Relaxed structures from a DFT study of a Si vacancy near the interface of nitrided SiO2 on the polar faces of 4H-SiC

They can include metastable forms and reference structures, such as a clean host or a free molecule. Learned potentials proposed many of the starting structures, and made any amorphous part.

A periodic cell (C166H6N26O124Si243, charge +2), relaxed in HSE06:
565
Lattice="10.6704 11.089 0 -11.524 11.089 0 -0.4669 -0.38 26.8402" pbc="T T T"
C -3.555 11.748 0.56
C 7.522 11.84 0.574
C 3.312 7.29 0.707
C 0.213 7.939 0.685
C -9.543 13.089 0.741
C 1.602 13.141 0.718
C -1.407 14.057 0.718
C 2.869 18.368 0.708
C -0.975 2.924 0.824
C -4.751 6.515 0.776
C 0.794 16.148 0.802
C -5.104 17.674 0.76
C 1.222 5.044 0.886
N -2.727 8.782 0.912
N -5.708 9.561 0.891
N 5.445 9.588 0.895
N -0.555 10.972 0.902
N -6.534 12.457 0.936
N 4.57 12.477 0.949
O 0.112 18.908 0.941
N -1.846 5.821 1.032
N -8.711 10.188 0.988
N 2.46 10.25 0.96
N -4.412 14.722 0.958
N 6.662 14.712 1.001
N -7.317 15.376 0.994
N 3.772 15.369 0.991
N -2.184 17.009 0.972
N 8.608 9.007 1.14
N 10.348 10.787 1.147
Si -6.069 7.847 1.296
Si 5.054 7.876 1.307
Si 2.001 8.549 1.347
Si -1.052 9.285 1.307
Si -4.005 9.992 1.292
Si 7.102 10.109 1.321
Si -1.804 12.22 1.295
Si -4.845 12.996 1.346
Si 2.953 5.516 1.449
Si -3.048 7.076 1.43
Si -6.975 10.744 1.385
Si 4.139 10.773 1.388
Si 1.149 11.41 1.376
Si 9.216 12.25 1.37
Si 6.226 13.025 1.384
Si -7.772 13.667 1.384
Si 3.324 13.682 1.385
Si 0.33 14.429 1.38
Si -2.722 15.271 1.395
Si -5.657 15.885 1.45
Si 2.525 16.595 1.415
Si -0.479 17.405 1.411
Si 1.58 19.575 1.419
Si 0.757 3.319 1.452
Si -2.331 4.145 1.461
Si -0.156 6.246 1.485
Si -9.983 11.346 1.454
Si 5.412 15.877 1.467
Si -3.372 18.232 1.465
C -1.778 20.728 1.726
C -1.418 20.371 3.119
C -6.112 7.779 3.21
C 4.996 7.788 3.211
C 1.99 8.503 3.239
C -0.974 9.246 3.215
C -3.978 10.033 3.202
C 7.109 10.063 3.226
C -1.847 12.241 3.195
C -4.817 12.962 3.232
C 0.739 3.342 3.313
C -2.274 4.103 3.321
C 2.883 5.572 3.31
C -0.121 6.296 3.332
C -3.122 7.065 3.297
C -6.967 10.743 3.263
C 4.133 10.743 3.267
C -9.956 11.483 3.299
C 1.144 11.475 3.256
C 9.23 12.257 3.256
C 6.269 12.963 3.268
C -7.819 13.69 3.271
C 3.276 13.688 3.271
C 0.307 14.44 3.255
C -2.686 15.208 3.263
C -5.665 15.934 3.306
C 5.421 15.928 3.323
C 2.444 16.66 3.285
C -0.531 17.414 3.278
C -3.543 18.166 3.299
C 1.573 19.597 3.281
Si -2.263 10.498 3.845
Si 0.287 1.629 3.92
Si 2.449 3.841 3.93
Si -0.556 4.575 3.942
Si -3.549 5.344 3.942
Si 4.582 6.075 3.918
Si 1.588 6.796 3.923
Si -1.411 7.548 3.919
Si -4.404 8.303 3.878
Si 6.688 8.315 3.883
Si -7.381 9.017 3.895
Si 3.702 9.016 3.879
Si 0.716 9.746 3.882
Si 8.778 10.557 3.904
Si -5.251 11.244 3.883
Si 5.82 11.257 3.914
Si -8.234 11.974 3.917
Si 2.847 11.969 3.904
Si -0.135 12.71 3.872
Si -3.118 13.465 3.871
Si 7.955 13.477 3.928
Si -6.1 14.192 3.901
Si 4.983 14.195 3.92
Si 2.013 14.928 3.906
Si -0.974 15.678 3.894
Si -3.966 16.427 3.922
Si 4.145 17.161 3.915
Si 1.168 17.883 3.928
Si -1.835 18.636 3.888
Si 0.302 20.849 3.887
C -2.265 10.493 5.748
C 0.291 1.621 5.797
C 2.443 3.844 5.807
C -0.554 4.579 5.815
C -3.547 5.335 5.816
C 4.579 6.074 5.798
C 1.584 6.8 5.806
C -1.414 7.547 5.8
C -4.409 8.292 5.778
C 6.69 8.296 5.777
C -7.387 9.017 5.789
C 3.706 9.013 5.78
C 0.722 9.745 5.774
C 8.832 10.491 5.775
C -5.253 11.241 5.779
C 5.839 11.241 5.801
C -8.239 11.973 5.799
C 2.856 11.971 5.791
C -0.133 12.711 5.763
C -3.115 13.458 5.764
C 7.973 13.455 5.807
C -6.096 14.195 5.785
C 4.995 14.194 5.8
C 2.011 14.933 5.788
C -0.978 15.678 5.777
C -3.967 16.427 5.795
C 4.144 17.162 5.797
C 1.159 17.886 5.805
C -1.832 18.651 5.77
C 0.283 20.833 5.772
Si 0.733 3.351 6.424
Si -2.27 4.1 6.423
Si 2.873 5.574 6.423
Si -0.132 6.316 6.42
Si -3.123 7.061 6.427
Si -6.106 7.792 6.428
Si 4.987 7.793 6.426
Si 2.002 8.523 6.429
Si -0.985 9.269 6.412
Si -3.972 10.01 6.405
Si 7.113 10.008 6.423
Si -6.956 10.741 6.424
Si 4.129 10.738 6.424
Si -9.949 11.471 6.408
Si 1.145 11.47 6.395
Si -1.839 12.213 6.383
Si 9.257 12.22 6.415
Si -4.818 12.963 6.412
Si 6.268 12.964 6.436
Si -7.798 13.702 6.42
Si 3.29 13.699 6.413
Si 0.301 14.437 6.398
Si -2.69 15.186 6.396
Si -5.673 15.923 6.423
Si 5.417 15.924 6.43
Si 2.445 16.657 6.419
Si -0.556 17.404 6.404
Si -3.546 18.151 6.413
Si 1.578 19.609 6.427
Si -1.409 20.356 6.425
C -1.413 1.112 8.283
C 0.735 3.346 8.298
C -2.274 4.099 8.288
C -5.255 4.83 8.313
C 2.877 5.571 8.298
C -0.135 6.318 8.291
C -3.12 7.053 8.314
C -6.108 7.785 8.312
C 4.989 7.786 8.312
C -9.096 8.521 8.319
C 2.002 8.52 8.322
C -0.983 9.27 8.302
C -3.974 10.004 8.296
C 7.122 10.004 8.307
C -6.959 10.737 8.313
C 4.132 10.735 8.314
C -9.944 11.46 8.281
C 1.15 11.463 8.271
C -1.84 12.204 8.261
C -4.819 12.962 8.299
C 6.273 12.961 8.315
C -7.792 13.702 8.293
C 3.299 13.701 8.287
C 0.302 14.436 8.277
C -2.699 15.188 8.267
C -5.677 15.92 8.308
C 2.447 16.658 8.292
C -0.567 17.409 8.277
C -3.543 18.144 8.303
C -1.41 20.358 8.307
Si -1.007 2.849 8.873
Si -3.971 3.603 8.942
Si 1.164 5.107 8.897
Si -1.831 5.815 8.938
Si -4.828 6.554 8.948
Si 6.27 6.555 8.944
Si -2.689 8.782 8.937
Si 8.408 8.779 8.943
Si -5.679 9.503 8.947
Si -11.643 10.992 8.942
Si -0.549 10.993 8.928
Si -3.541 11.728 8.928
Si 7.553 11.728 8.942
Si -6.526 12.465 8.94
Si 4.562 12.464 8.941
Si -9.489 13.176 8.891
Si 1.601 13.176 8.879
Si -1.436 13.936 8.856
Si -4.394 14.691 8.932
Si 3.713 15.423 8.949
Si 0.732 16.193 8.882
Si -2.259 16.901 8.928
Si -7.812 7.286 8.956
Si 3.284 7.287 8.962
Si 0.288 8.031 8.952
Si 5.413 9.503 8.951
Si -8.669 10.244 8.957
Si 2.422 10.244 8.954
Si -7.381 15.426 8.953
Si -0.138 19.118 8.951
C -1.012 2.841 10.716
C -9.477 13.161 10.749
C 1.614 13.162 10.737
C -1.444 13.932 10.704
C 0.734 16.205 10.741
C -3.962 3.604 10.831
C 1.169 5.116 10.756
C -1.826 5.807 10.834
C -4.825 6.549 10.839
C -2.687 8.786 10.827
C 8.411 8.784 10.832
C -5.687 9.489 10.844
C 5.41 9.489 10.847
C -11.635 10.996 10.842
C -0.541 10.999 10.83
C -3.539 11.73 10.823
C 7.559 11.728 10.832
C -6.532 12.463 10.832
C 4.561 12.461 10.831
C -4.387 14.694 10.826
C -2.256 16.896 10.827
C -5.25 17.64 10.838
C -7.821 7.276 10.858
C 3.278 7.276 10.866
C 0.276 8.024 10.856
C -8.676 10.235 10.863
C 2.418 10.235 10.86
C -7.377 15.424 10.86
C 3.717 15.422 10.852
C -0.151 19.112 10.855
Si 0.733 3.341 11.145
Si 0.301 14.43 11.133
Si -1.39 1.15 11.438
Si -2.233 4.07 11.437
Si -3.11 7.054 11.432
Si -3.981 10.007 11.448
Si -1.819 12.24 11.428
Si -4.825 12.97 11.439
Si 6.268 12.968 11.439
Si -2.66 15.159 11.435
Si -3.536 18.141 11.436
Si -5.236 4.827 11.479
Si 2.848 5.547 11.502
Si -0.121 6.283 11.49
Si -6.114 7.755 11.492
Si 4.983 7.756 11.498
Si -9.115 8.501 11.481
Si 1.981 8.502 11.485
Si -0.984 9.288 11.468
Si 7.115 10.006 11.453
Si -6.959 10.733 11.46
Si 4.134 10.732 11.458
Si -9.935 11.489 11.506
Si 1.157 11.491 11.495
Si -7.819 13.696 11.467
Si 3.272 13.694 11.456
Si -5.66 15.917 11.482
Si 2.415 16.634 11.483
Si -0.552 17.371 11.484
Si -1.41 20.373 11.477
C 0.737 3.333 12.868
C 0.303 14.422 12.855
C -1.372 1.175 13.333
C -3.102 7.062 13.293
C -3.992 10.015 13.332
C 7.107 10.014 13.335
C -6.963 10.718 13.348
C 4.132 10.715 13.345
C -1.799 12.265 13.324
C -4.841 12.98 13.309
C 6.253 12.976 13.305
C -3.529 18.15 13.3
C -2.195 4.053 13.35
C -5.196 4.832 13.393
C 2.833 5.506 13.449
C -0.127 6.256 13.44
C -6.133 7.722 13.413
C 4.967 7.725 13.421
C -9.132 8.49 13.364
C 1.964 8.49 13.368
C -0.991 9.316 13.373
C -7.835 13.707 13.377
C 3.256 13.703 13.361
C -2.622 15.145 13.356
C -5.618 15.924 13.398
C 2.396 16.592 13.418
C -0.559 17.345 13.436
C -1.419 20.401 13.387
C -9.934 11.509 13.494
C 1.159 11.51 13.478
Si 0.356 1.845 13.891
Si -2.694 2.362 13.918
Si 2.209 3.739 13.89
Si -0.374 4.386 13.893
Si -3.435 5.334 13.915
Si -1.423 7.585 13.946
Si -7.415 8.988 13.92
Si 3.679 8.988 13.926
Si -2.297 10.558 13.931
Si 8.799 10.56 13.941
Si -5.271 11.256 13.94
Si 5.823 11.253 13.937
Si -0.071 12.932 13.878
Si -3.117 13.45 13.921
Si 1.781 14.826 13.871
Si -0.799 15.473 13.889
Si -3.863 16.424 13.924
Si -4.4 8.268 13.962
Si 6.697 8.271 13.968
Si -8.189 11.983 14.007
Si 2.9 11.979 13.995
Si -6.1 14.222 13.999
Si 4.988 14.215 13.984
Si -1.855 18.671 13.959
Si -6.549 5.959 14.057
Si 4.564 5.966 14.082
Si 1.567 6.74 14.085
Si -10.385 9.745 14.062
Si 0.709 9.749 14.055
Si 1.14 17.825 14.061
C 0.729 3.301 15.18
C 0.31 14.386 15.167
H -4.384 8.267 15.442
H 6.715 8.271 15.448
O -3.134 5.453 15.525
O -7.616 8.954 15.543
O 3.476 8.953 15.548
O -3.588 16.549 15.546
O -2.716 2.194 15.556
O -2.547 10.739 15.565
O 8.546 10.742 15.575
O -7.878 12.07 15.63
O 3.202 12.052 15.618
O -3.132 13.279 15.561
O 4.622 5.688 15.735
N -1.595 7.775 15.657
N -5.223 11.505 15.684
N 5.867 11.498 15.68
N 4.932 14.179 15.744
O 4.114 16.747 15.698
N -2.039 18.852 15.681
N 0.719 9.437 15.799
N -6.134 14.201 15.768
N 1.214 17.888 15.838
N 0.299 20.504 15.806
N 1.637 6.812 15.864
Si -3.6 11.841 16.178
Si 7.487 11.848 16.177
H 0.709 3.272 16.268
Si -8.969 8.441 16.266
Si 2.115 8.463 16.278
Si 4.617 12.544 16.282
Si -6.461 12.56 16.295
H 0.297 14.352 16.254
Si -2.099 6.316 16.415
Si -2.519 17.376 16.428
O -1.136 16.505 16.633
O -0.725 5.448 16.683
Si -0.628 8.774 16.681
Si 4.583 15.562 16.73
Si -1.046 19.845 16.693
Si -6.461 15.586 16.773
Si 0.192 17.334 17.127
Si 0.612 6.268 17.17
O -4.948 5.125 17.692
O -2.86 6.748 17.744
O 0.025 7.691 17.714
O -0.409 18.735 17.711
O -8.535 8.431 17.799
O 2.547 8.506 17.81
O -1.347 9.683 17.811
O -3.604 11.936 17.761
O 7.487 11.959 17.757
O -5.347 16.218 17.818
O -3.188 17.711 17.841
O -1.728 20.767 17.83
O -6.613 12.603 17.915
O 4.465 12.583 17.9
O -7.565 15.025 17.869
O 3.509 15.002 17.858
Si -4.205 6.301 18.5
O 1.159 5.661 18.597
O 0.729 16.709 18.552
Si -4.552 17.375 18.616
O -5.15 7.608 18.65
O 0.294 0.649 18.842
O 6.09 7.631 18.752
O -0.088 11.685 18.802
Si -7.509 13.671 18.77
Si 3.583 13.653 18.767
O -8.99 13.071 18.991
O 2.101 13.067 19.023
Si -1.064 10.447 19.197
Si -3.888 11.409 19.246
Si -1.499 21.554 19.213
Si -8.627 8.85 19.334
O -5.028 10.257 19.287
O 6.047 10.318 19.3
Si 7.209 11.458 19.251
Si 2.483 8.85 19.365
O -9.022 10.411 19.395
O 2.135 10.421 19.507
Si -9.791 11.824 19.584
Si 1.31 11.811 19.611
Si -5.559 8.768 19.696
Si 5.568 8.819 19.722
O 8.58 10.816 19.763
O -2.486 10.855 19.781
O -3.641 5.778 19.915
O -7.147 8.746 19.95
O 3.985 8.7 19.929
Si 0.695 6.367 20.02
Si 0.372 17.406 19.99
O -0.941 6.213 20.129
O 1.459 7.817 20.091
O -4.152 12.734 20.138
O 7.016 12.792 20.137
O -3.963 16.924 20.099
O 1.005 18.907 20.063
O 4.228 13.835 20.235
O -6.892 13.874 20.248
O -1.254 17.167 20.332
O -0.371 9.773 20.539
O -0.814 20.894 20.568
Si -2.277 5.498 20.735
O -2.134 3.871 20.831
Si -2.607 16.425 20.805
O -2.554 14.814 20.855
O -4.896 8.351 21.102
O 6.206 8.476 21.161
O -10.101 11.936 21.185
O 0.91 11.952 21.193
O 1.087 16.661 21.247
Si -3.134 2.692 21.318
Si -3.614 13.655 21.346
O 1.2 5.638 21.387
Si 4.769 13.637 21.736
Si 0.186 10.626 21.821
Si -10.893 10.663 21.831
Si -6.384 13.667 21.76
O -4.941 14.412 21.909
O 6.165 14.439 21.89
O -3.547 10.328 22.119
O -2.536 6.08 22.213
O 7.657 10.427 22.158
O -6.078 12.128 22.174
O 5.092 12.095 22.158
O -2.406 1.843 22.496
Si -4.544 9.113 22.459
Si 6.655 9.232 22.482
O -2.889 12.798 22.511
O -2.814 16.77 22.521
O -0.551 0.044 22.806
O -9.869 9.863 22.799
O 1.27 9.887 22.777
O -1.036 10.997 22.789
O 3.67 14.11 22.808
O -7.487 14.188 22.804
Si 1.088 16.774 22.845
Si 1.297 5.741 22.988
Si -2.592 11.271 22.997
Si 8.57 11.437 23.019
O -5.858 9.723 23.168
O 7.481 8.12 23.306
O -3.815 8.094 23.431
O 5.43 9.788 23.355
O -0.411 17.051 23.414
O 1.857 4.335 23.526
Si -3.37 6.558 23.486
O 2.345 6.877 23.457
Si -6.284 11.236 23.506
O 1.525 15.377 23.464
O 1.964 17.965 23.452
Si 4.895 11.301 23.553
Si -3.858 17.681 23.571
O -4.693 5.647 23.703
O -0.081 6.077 23.748
O -5.166 16.793 23.704
O 3.328 11.25 23.826
O -7.846 11.278 23.823
Si -1.767 16.524 23.986
Si 3.187 3.623 24.059
Si -9.091 10.325 24.146
Si 2.054 10.323 24.127
Si 2.842 14.67 24.053
O -2.964 10.921 24.553
O 8.173 11.121 24.578
O 4.572 7.301 24.689
O -2.739 17.56 24.741
O 4.191 4.646 24.831
O -2.445 6.522 24.791
O -6.511 7.269 24.754
Si -8.1 7.499 24.812
Si 2.971 7.499 24.794
O -5.442 11.771 24.799
O 5.695 11.976 24.81
O -1.769 15.188 24.808
O 3.79 15.727 24.819
Si -5.783 5.821 24.867
Si 5.245 5.849 24.881
O -8.533 9.03 24.907
O 2.568 9.029 24.917
Si -0.963 6.038 25.103
O -10.029 11.188 25.135
O 1.133 11.175 25.129
O -8.895 13.597 25.094
O 2.233 13.583 25.076
O -0.069 2.134 25.235
O -0.468 13.118 25.212
O -3.317 13.245 25.328
O -2.833 2.382 25.371
O -1.107 4.462 25.5
Si -3.98 11.761 25.514
Si 7.159 11.981 25.527
Si 1.407 1.616 25.697
Si 1.028 12.683 25.692
Si -1.848 13.805 25.696
Si -1.364 2.908 25.844
O 2.553 6.698 26.147
O -0.289 7.13 26.134
O -4.961 5.844 26.246
O -5.378 17.015 26.213
O 2.037 17.829 26.151
H 0.353 15.804 26.546
H 0.794 4.672 26.637
